Crystal; Symmetry; System; Functional; Result
Cd1 Co2 Si1(110) surface; P4/mmm, No. 123; d_slab = 3.9 Å; PBEsol; density of states N(E) averaged over approximately E_F ± 0.2 eV 1.969 states/eV per atom
Co1 Cu1(100) surface; C2/m, No. 12; d_slab = 4.1 Å; PBE; "density of states N(E) averaged over approximately E_F ± 0.2 eV 0.970 states/eV per atom; spin polarization near the Fermi level -67.25 %; highest spin moment of any atom 1.764 Bohr magnetons"